When HCOOH on α-cristobalite SiO2(101) with 4.9 F/nm² (coverage 0.61 per nm², intact) is calculated with r2SCAN+rVV10, the surface preparation energy (distortion to the adsorption geometry) is 0.05 eV, the adsorbate preparation energy is 0.01 eV, the E_int between the deformed adsorbate and surface is -0.53 eV, the non-local dispersion part of the adsorption energy is -0.16 eV, the change in vibrational zero-point energy (ZPE) due to adsorption is 0.04 eV and the highest harmonic vibrational frequency of the adsorbate is 3648 1/cm. When F2 on amorphous Al2O3 with fluorine at 7.2 per nm² (coverage 0.90 per nm², intact) is calculated with r2SCAN+rVV10 (remark: one small patch, and a learned potential made the glass; the surface is metastable, as it has a lower form; at best metastable, as a reacted form is lower in r2SCAN+rVV10), the surface preparation energy (distortion to the adsorption geometry) is 0.05 eV, the adsorbate preparation energy is 0.05 eV, the E_int between the deformed adsorbate and surface is -0.46 eV, the non-local dispersion part of the adsorption energy is -0.10 eV, the change in vibrational zero-point energy (ZPE) due to adsorption is 0.02 eV and the highest harmonic vibrational frequency of the adsorbate is 755 1/cm. When GaMe3 adsorbed on hydroxylated monoclinic HfO2(-111), with 2.3 terminal OH, 2.3 bridging OH and 2.3 H2O per nm² (coverage 0.76 per nm², intact) is calculated with r2SCAN+rVV10 (remark: a bond of the surface opens), the surface preparation energy (distortion to the adsorption geometry) is 0.58 eV, the adsorbate preparation energy is 0.31 eV, the E_int between the deformed adsorbate and surface is -1.99 eV and the non-local dispersion part of the adsorption energy is -0.41 eV. When thiophene adsorbed on bare θ-TaN(0001), ending in Ta (coverage 1.12 per nm², intact) is calculated with r2SCAN+rVV10 (remark: the surface is metastable, as it has a lower form; at best metastable, as a reacted form is lower in r2SCAN+rVV10), the surface preparation energy (distortion to the adsorption geometry) is 0.21 eV, the adsorbate preparation energy is 4.07 eV, the E_int between the deformed adsorbate and surface is -8.41 eV and the non-local dispersion part of the adsorption energy is -0.63 eV. We ran r2SCAN+rVV10 on BuNH2 adsorbed on Ru(0001), with a quarter layer of O in hcp hollows (2×2) (coverage 0.99 per nm², intact) and found that its surface preparation energy (distortion to the adsorption geometry) is 0.07 eV, its adsorbate preparation energy is 0.07 eV, its E_int between the deformed adsorbate and surface is -2.11 eV and its non-local dispersion part of the adsorption energy is -0.54 eV. When SiCl4/Si(100)-(2×1)-Br (one Br bonded to each dimer atom) (coverage 0.85 per nm², intact) is calculated with r2SCAN+rVV10, the surface preparation energy (distortion to the adsorption geometry) is 0.00 eV, the adsorbate preparation energy is 0.00 eV, the E_int between the deformed adsorbate and surface is -0.31 eV, the non-local dispersion part of the adsorption energy is -0.23 eV, the change in vibrational zero-point energy (ZPE) due to adsorption is 0.01 eV and the highest harmonic vibrational frequency of the adsorbate is 615 1/cm. We ran r2SCAN+rVV10 on atomic H adsorbed on Ge(100)-(2×1), with one SH and one H on each dimer, and every SH on the same side of the row (coverage 0.78 per nm²) (remark: a bond of the surface opens) and found that its surface preparation energy (distortion to the adsorption geometry) is 1.61 eV, its E_int between the deformed adsorbate and surface is -3.14 eV, its non-local dispersion part of the adsorption energy is -0.05 eV, its change in vibrational zero-point energy (ZPE) due to adsorption is 0.20 eV and its highest harmonic vibrational frequency of the adsorbate is 2045 1/cm. We ran r2SCAN+rVV10 on H2O on GaAs(110) with every top Ga capped by one OH and every top As capped by one H (coverage 0.74 per nm², intact) (remark: the surface is metastable, as it has a lower form; at best metastable, as a reacted form is lower in r2SCAN+rVV10) and found that its surface preparation energy (distortion to the adsorption geometry) is 0.07 eV, its adsorbate preparation energy is 0.02 eV, its E_int between the deformed adsorbate and surface is -0.79 eV, its non-local dispersion part of the adsorption energy is -0.09 eV, its change in vibrational zero-point energy (ZPE) due to adsorption is 0.09 eV and its highest harmonic vibrational frequency of the adsorbate is 3864 1/cm. We ran r2SCAN+rVV10 on atomic Cl adsorbed on Ir(111), with a quarter layer of O in fcc hollows (2×2) (coverage 0.98 per nm²) and found that its surface preparation energy (distortion to the adsorption geometry) is 0.06 eV, its E_int between the deformed adsorbate and surface is -3.13 eV, its non-local dispersion part of the adsorption energy is -0.20 eV, its change in vibrational zero-point energy (ZPE) due to adsorption is 0.03 eV and its highest harmonic vibrational frequency of the adsorbate is 335 1/cm. When SiMe3(NEt2) adsorbed on bare TiN(100) (coverage 0.86 per nm², intact) is calculated with r2SCAN+rVV10, the surface preparation energy (distortion to the adsorption geometry) is 0.02 eV, the adsorbate preparation energy is 0.20 eV, the E_int between the deformed adsorbate and surface is -1.19 eV and the non-local dispersion part of the adsorption energy is -0.71 eV. When Si2H6 precursor or reactant on a fluorinated monoclinic ZrO2(-111) surface with 18.0 fluorine atoms per nm² (coverage 0.75 per nm², intact) is calculated with r2SCAN+rVV10 (remark: the surface is metastable, as it has a lower form), the surface preparation energy (distortion to the adsorption geometry) is 0.12 eV, the adsorbate preparation energy is 0.04 eV, the E_int between the deformed adsorbate and surface is -0.58 eV and the non-local dispersion part of the adsorption energy is -0.28 eV. We ran r2SCAN+rVV10 on Me3Al on the unpassivated Ti(0001) surface (coverage 0.84 per nm², intact) (remark: the slab's magnetism is unchecked; the slab's magnetism is probably much exaggerated; at best metastable, as a reacted form is lower in r2SCAN+rVV10) and found that its surface preparation energy (distortion to the adsorption geometry) is 0.32 eV, its adsorbate preparation energy is 3.29 eV, its E_int between the deformed adsorbate and surface is -5.98 eV and its non-local dispersion part of the adsorption energy is -0.51 eV.